Simulation summary

| Compound | Space group | System | Method | Result |
|---|---|---|---|---|
| B3 Ru2 | P6₃/mmc | - | DFT-PBEsol | density of states N(E) averaged over approximately E_F ± 0.2 eV 0.200 states/eV per atom |
| B1 HfN | - | +0.5% biaxial strain in the (001) plane | WC | density of states N(E) averaged over approximately E_F ± 0.2 eV 0.297 states/eV per atom; average Fermi velocity 11.09 10⁵ m/s |